First-principles data

EAM (force field) gives Fe6PtNi in P4/mmm (P4/mmm order with 67% unlike pairs) (remark: doubtful: it relaxed to a cell whose proportions differ from the given one's by over 8%) an energy relative to the Fm-3m order of -74.24 meV/atom.